We ran r2SCAN molecular dynamics on one impact of a neutral 25 eV He atom on Si(100)-(2×1), with one Cl on each dimer atom (incident along the normal, aimed at a point 0.1 Å from the highest Si atom, on a line that passes 0.75 Å from Cl 1.9 Å above the top and 0.10 Å from Si at the top, slab at 0 K, depths below the host's highest atom, negative above it) (remark: one trajectory, not a mean) and found that its total kinetic energy of the slab atoms after 61.6 fs is 6.92 eV, its total kinetic energy of the slab atoms after 103.4 fs is 3.89 eV and its total kinetic energy of the slab atoms after 523.4 fs is 2.99 eV.
We ran PBEsol on polar orthorhombic (Pca21) HfO2 with La on 6.25% of the cation sites and Nb on 6.25% of the cation sites ((001) film at +2% biaxial strain, one quasi-random Hf28La2Nb2O64 cell, uniform polarization reversal with the polar and spacer layers swapping roles) (remark: not checked against measurements) and found that its polarization reversal barrier is 9.5 meV per formula unit, its reaction energy of polarization switching, E_final − E_initial, without dopant rearrangement is -3.2 meV per formula unit and its half of the polarisation reversal 2P_s along the c-axis is 43.9 μC/cm².
When a surface O atom (bonded to 2 Al, and to Al of the adsorbate; accepting an H bond from O; 0.1 Å below the adsorbate-free surface's top heavy atom) beside the adsorbed product of the step O-AlMe(OiPr)* + O3 → O-Al(OiPr)(OOOMe)* (earlier: AlMe2(OiPr) monomer binds at O-H and loses Me as CH4) on hydroxylated α-Al2O3(0001), with 15.3 bridging OH per nm² (coverage 0.73 per nm²) is calculated with r2SCAN ΔSCF on r2SCAN+rVV10 geometries (remark: its lab check passed, but had no case like this; the product may have lower forms), the O 1s BE (vs. E_vac of the adsorbate-free surface, one-point calibration to experiment) is 533.88 eV, the O 1s binding energy shift relative to the substrate peak is -0.36 eV, the ΔBE_initial(O 1s) vs. substrate peak is -0.72 eV and the final-state relaxation term in BE(O 1s) − BE(substrate O 1s) is 0.36 eV.
We ran HISS on zinc substituting for silicon near the interface of amorphous SiO2 on amorphous InGaZnO4 (layer: amorphous SiO2, distance from interface 2: 2.1 Å, bonded atoms: 4 O) (remark: one site in one model; a metastable level in HSE06; includes a wider rearrangement of the stack; involves a charge at which the stack's own anions bond to each other; not converged with the cell's size; the same calculation in HSE06 missed its lab check) and found that its thermodynamic transition level ε(0/-1) relative to the valence band maximum of amorphous InGaZnO4 is 2.46 eV.
When the band of the symmetric Ru-C stretch of C bonded to O and Ru (one mode per cell) at the reacting site before the step O-Ru(C5H5)(CO)2* + H2O → O-Ru(OH)(CO)2* + CpH (earlier: RuCpEt(CO)2 binds at O-H and loses Et as C2H6) on (101) surface of α-cristobalite SiO2 with 4.9 Q³ silanols/nm² (1.6 nm² supercell) is calculated with rev-vdW-DF2 (remark: not checked against measurements; less sure, as it couples to atoms that were held), the IR intensity per cell from the dynamic dipole normal to the surface is 0.0 km/mol.
We ran r2SCAN+rVV10 on a substrate-free ZrO2 film 8 cation layers thick, cut parallel to the (110) plane of the cubic Fm-3m crystal (3 H2O adsorbed on each surface per 36 Å² cell) (remark: not checked against measurements; the film left that phase as it relaxed, and what it became depends on the search; some molecules are loosely bound and turn easily; sensitive to the arrangement of H) and found that its cation layer 1 effective coordination number (layers numbered from the higher-vacuum-level side) is 6.1, its cation layer 2 effective coordination number (layers numbered from the higher-vacuum-level side) is 6.5, its cation layer 3 effective coordination number (layers numbered from the higher-vacuum-level side) is 6.7, its cation layer 4 effective coordination number (layers numbered from the higher-vacuum-level side) is 6.7, its cation layer 5 effective coordination number (layers numbered from the higher-vacuum-level side) is 6.7 and its cation layer 6 effective coordination number (layers numbered from the higher-vacuum-level side) is 6.7.
We ran r2SCAN+rVV10 on rescaled rev-vdW-DF2 geometries on B diffusion into the stepped Rh(211) surface (1.4 B atoms per nm², from the lowest-energy adsorption site to the lowest-energy subsurface site at depth ≤ 2.15 Å) (remark: not checked against measurements; the slab may have a lower magnetic state) and found that its overall classical barrier height (ZPE excluded) is 1.21 eV.
We ran DD-PBE0 on HSE06 geometries on P on Si's site next to a vacancy of Si in HfSiO4 (I41/amd) (charge 0, spin 1/2, about C1 symmetry, nucleus: O with 1 Si at 1.63 Å and 2 Hf at 2.13 to 2.23 Å, 2.66 Å from the atom with the most spin) (remark: the sign means little, as η is near 1) and found that its nuclear quadrupole coupling constant of ¹⁷O is -2.59 MHz.
We ran r2SCAN+rVV10 on a metal-ferroelectric-metal stack of (001)-oriented P4mm BaTiO3 and V(001) electrodes at zero bias (17 cation planes thick, ending in BaO, bcc V strained to fit the film, started as one domain, polarity named as it started) (remark: the same calculation in HSE06 missed its lab check; the electrode is strained by up to 5.9%; the film split into two opposed domains, so its polarization and field are only means; carriers spilled into the film in r2SCAN+rVV10, so barriers and fields reflect a pinned band edge, not the interface; rough, as the potential in the film isn't linear) and found that its electron barrier height for polarization directed away from the interface is -0.43 eV, its electron injection barrier at the electrode to which the polarization points is -0.45 eV, its φBp at the interface where P points from the electrode into the film is 2.58 eV and its p-type SBH (polarization into the interface) is 2.61 eV.
When an O atom (bonded to 2 In and 1 Zn; 2.27 Å from the defect) at interstitial H (charge -1; as a hydroxyl; nearest metals Zn at 2.6 Å, In at 2.6 Å, In at 2.7 Å, In at 2.8 Å and In at 2.8 Å) in amorphous In-Zn-O with In:Zn = 5:1 is calculated with r2SCAN (remark: not checked against measurements; a learned potential made the glass; it may ionize in a larger cell; metals trap two of the electrons, and in HSE06 such forms are almost never as stable as charge +1; includes a lasting rearrangement of the glass; without the cell's charged background, about 0.2 eV higher per unit of positive charge; with the core hole its sign may differ), the initial-state oxygen 1s core-electron binding energy minus its mean value in the film without defects is -0.11 eV and the initial-state ΔBE(O 1s) vs. the same atom without the defect is 0.36 eV.
When platinum interstitial in hydrogenated silicon nitride glass (SiN:H), 20 at.% hydrogen (defect charge +2, EF at mid-gap, mean over cells (lowest-energy site in each)) is calculated with PBEsol on r2SCAN geometries (remark: not checked against measurements; the glass is a bond-switching model; the glass settled further in some cells; charge or spin leaves the guest in some cells; an electronic state is unsure), the solution energy with bulk platinum as the reference state is 3.27 eV and the solution energy referenced to the isolated Pt atom is -3.14 eV.
When an O atom (bonded to 3 In at 2.03 to 2.11 Å) (the lower in coupling of 2 such) in amorphous In-Ga-O with In:Ga = 2:1 (defect-free, melt-quenched sample 7) is calculated with r2SCAN (remark: such values missed their lab check; a learned potential made the glass), the electric quadrupole coupling constant C_Q of the O-17 nucleus is 4.28 MHz and the EFG tensor asymmetry is 0.79.
When a Ga atom (bonded to 4 O; 3.45 Å from the defect) at interstitial H (charge -1; as a hydroxyl; nearest metals Ga at 2.4 Å, Ga at 2.6 Å, In at 2.6 Å, Ga at 2.7 Å and In at 3.0 Å) in amorphous In-Ga-O with In:Ga = 1:2 is calculated with r2SCAN (remark: not checked against measurements; a learned potential made the glass; metals trap two of the electrons, and in HSE06 such forms are almost never as stable as charge +1; without the cell's charged background, about 0.2 eV higher per unit of positive charge; with the core hole its sign may differ), the initial-state gallium 1s core-electron binding energy minus its mean value in the film without defects is 0.24 eV and the initial-state ΔBE(Ga 1s) vs. the same atom without the defect is 0.10 eV.
When the oxygen vacancy with added hydrogen near the interface between SiO2 and (001) silicon (0.3 Å deep in Si, measured from interface 1) is calculated with HISS (remark: one site in one model; its depth differs with its charge; the same calculation in HSE06 missed its lab check), the +1/0 trap level above the silicon valence band edge is 0.86 eV and the 0/-1 trap level above the silicon valence band edge is 1.36 eV.
When the product complex of the gas-phase protolysis Rh(CH2CHCHCH2)Cp + CH3SH → Rh(CH2CHCHCH2)(CH3S) + CpH (singlet spin state) is calculated with ωB97X-D3(BJ), the S_rel (298 K, 1 bar, separated reactants as zero) is -183.5 J/(mol K) and the total Hirshfeld charge of the reactant 1 fragment is 0.25 e.
We ran r2SCAN+rVV10 on wurtzite ZnO with Cd on 8.33% of the cation sites ((0001) film at +3% biaxial strain, one quasi-random Zn44Cd4O48 cell) and found that its mean Born effective charge of Zn, ⊥ c is 2.14 e, its mean Z*∥(Zn), parallel to c is 2.13 e, its mean Born effective charge of Cd, ⊥ c is 2.22 e, its mean Z*∥(Cd), parallel to c is 2.25 e, its mean Born effective charge of O, ⊥ c is -2.15 e and its mean Z*∥(O), parallel to c is -2.14 e.
We ran r2SCAN-D4/SMD//B3LYP-D4 on the aqueous wet-etch step cleaving the Ti-N bond of Ti(OH)3-NHTi(OH)3 with HO2⁻ as an intact O-O-bonded species, Ti(OH)3-NHTi(OH)3 representing the oxidised surface of Ti nitride (3 added explicit waters, c(etchant) = 1 mol/L, via initial addition of the new group to the metal) (remark: this method missed its lab check; the change with temperature is unreliable; the metal has fewer neighbors than in many solids, so may react far more easily than its film; the metal may hold too few waters; ωB97M-V's barriers on metals are below measured ones; forms with a further bridge, which can be much lower, were left out) and found that its base-10 logarithm of the per-bond Eyring rate in s⁻¹ at 80 °C and an etchant concentration of 1 mol L⁻¹ is 9.9.
We ran LAK on r2SCAN geometries on an O atom (bonded to 1 In and 2 Zn; 3.06 Å from the defect) at an O vacancy (charge +2; the missing O was bonded to 2 In and 1 Zn; nearest metals In at 2.3 Å, Zn at 2.6 Å, Zn at 2.8 Å, In at 2.9 Å and Zn at 3.2 Å) in amorphous InGaZnO_x (In/Ga/Zn molar ratio 2/1/2) (remark: such values missed their lab check; a learned potential made the glass) and found that its electric quadrupole coupling constant C_Q of the O-17 nucleus is 4.83 MHz.
When an O atom (of a hydroxyl; neighbours In at 2.22 Å (which has 5 O), In at 2.30 Å (6 O), In at 2.38 Å (6 O); H at 0.980 Å; 0.98 Å from the defect) at interstitial H (charge +1; as a hydroxyl; nearest metals In at 2.4 Å, In at 2.6 Å, In at 2.7 Å, In at 2.9 Å and In at 3.0 Å) in In2O3 (amorphous) is calculated with HSE06 on r2SCAN geometries (remark: such values missed their lab check; a learned potential made the glass), the electric quadrupole coupling constant C_Q of the O-17 nucleus is -4.70 MHz and the EFG tensor asymmetry is 0.18.
We ran r2SCAN on the P–P complex (P_In–P_In) in zinc-blende InP (#216) (charge +2, Cs symmetry, atom: the defect's P with the longer distance to its nearest P, with 4 P as neighbours) (remark: the defect has a further local mode, which wasn't calculated; further local modes may be missing; may depend on the cell's size and k-points) and found that its single-atom spring constant k_max along the stiffest direction with all other atoms clamped is 10.8 eV/Å², its middle eigenvalue of the on-site force-constant matrix with all other atoms held fixed is 9.57 eV/Å² and its lowest eigenvalue of the single-atom Hessian (all other atoms frozen) is 7.09 eV/Å².
We ran LAK on r2SCAN geometries on BP (F-43m) with C on 1.56% of the P sites (6.7×10²⁰ cm⁻³) (periodic array of neutral dopants, at the undoped r2SCAN lattice, no spin-orbit coupling) (remark: not checked against measurements) and found that its depth of the Fermi level below the VBM (pristine host, same hole density, compensating jellium) is 0.231 eV.
When B2H6 adsorption on clean P6_3mc ZnO(10-10) (coverage 0.75 per nm², reacted: 1 of its B on 1 O, 1 of its H on 1 Zn, 1 of its B on 1 Zn, rearranged, and in the adsorbate 1 B-H bond opened) is calculated with rev-vdW-DF2//r2SCAN+rVV10 (remark: not checked against measurements; other products may be lower), the reactive chemisorption energy, gas-phase reference (negative = exothermic) is -1.56 eV.
We ran rev-vdW-DF2 on the band of the symmetric N-H stretch of NH2 bonded to two Hf (one mode per cell) at the reacting site before the step N-H* + SiMe3(NMe2) → N-SiMe3* + HNMe2 on monoclinic HfO2(001) after amination, bearing bridging NH2 at 3.8 nm⁻² and bridging OH at 3.8 nm⁻² (1.1 nm² supercell) (remark: not checked against measurements) and found that its IR intensity per cell from the dynamic dipole normal to the surface is 1.4 km/mol.
When isolated W_ad on Cu(100) with a 1/4 ML O adlayer is calculated with r2SCAN+rVV10 (remark: this method missed its lab check on metal adatoms; a lower site may have been missed; the adatom is metastable, as it's lower once it enters or rearranges the surface; the added element's arrangement is assumed), the atomic adsorption energy with respect to the isolated atom (negative means binding) is -2.819 eV.